DFT results

## GaCdAg6 (space group P4/mmm)
PET-MAD-S 1.6 (machine-learned potential) results
remark: without LO-TO splitting
highest zone-center phonon: 153 cm-1

## NiVSi3 (space group Cmmm)
PET-OMat-S (machine-learned potential) results
remark: doubtful: it relaxed to a cell whose proportions differ from the given one's by over 8%; without LO-TO splitting
highest zone-center phonon: 523 cm-1

## KHBr2 (space group R-3m)
GGA-PBEsol results
remark: without LO-TO splitting
highest zone-center phonon: 975 cm-1

## Lu (space group P6_3/mmc)
SevenNet-l3i5 (machine-learned potential) results
remark: without LO-TO splitting
highest zone-center phonon: 94 cm-1